Within HSE06, the Cl-H pair (Cl_O–Hᵢ) in monoclinic zirconium dioxide (#14) (charge -1, spin 1/2, on the O site with 3 Zr at a mean 2.09 Å, about C1 symmetry, nucleus: Zr with 7 O at 2.05 to 2.28 Å, 3.17 Å from the atom with the most spin) (remark: hardly checked against measurements for such a metal; much of the isotropic part may be the PAW potential's error; the isotropic part is numerically unsure by about 3 MHz; the orbital term is left out, and may be large; the isotropic part lacks core polarization) is found to have an isotropic hyperfine parameter a for zirconium-91 of 21.3 MHz.